Calculations on tetragonal PdCo (001) [P4/nmm, no. 129] (slab: large) with r²SCAN yield an O adsorption energy (r2SCAN) of 1.11 eV.
Calculations on the (010) surface of CaIrO3 [Pnma] with r²SCAN yield an O adsorption energy (r2SCAN) of 2.25 eV, a ΔE_ads(OOH) at the r²SCAN level of 3.01 eV and a difference in adsorption energy (O minus OOH) at the r2SCAN level of -0.76 eV.